Computed values

potassium yttrium polyphosphate (P21) | r2SCAN | Bader volume averaged over K sites 19.8 Å^3 | Bader volume averaged over Y sites 12.1 Å^3 | Bader volume averaged over P sites 2.9 Å^3 | Bader volume averaged over O sites 16.0 Å^3
tungstia (P21/c) | r2SCAN | Bader volume averaged over W sites 9.0 Å^3 | Bader volume averaged over O sites 14.5 Å^3
GeAsS (Pnna) | r2SCAN+rVV10 | Bader volume averaged over Ge sites 16.1 Å^3 | Bader volume averaged over As sites 26.1 Å^3 | Bader volume averaged over S sites 30.3 Å^3
Na3LaPu2Te6 (C2/m) | r2SCAN+rVV10 | Bader volume averaged over Na sites 10.2 Å^3 | Bader volume averaged over La sites 23.4 Å^3 | Bader volume averaged over Pu sites 23.4 Å^3 | Bader volume averaged over Te sites 49.2 Å^3